Calculated properties

Q: What does the study of a defect in HSE06 (with r2SCAN's lattice and size correction) give for an oxygen vacancy defect (Vac(O)) in ordered Hf0.875Ti0.125O2 (space group No. 1)?
A: The distance of the anion vacancy's deepest level from a band edge, by HSE06 is 1.33 eV and the defect's donor level by HSE06, below the conduction-band bottom is 0.97 eV.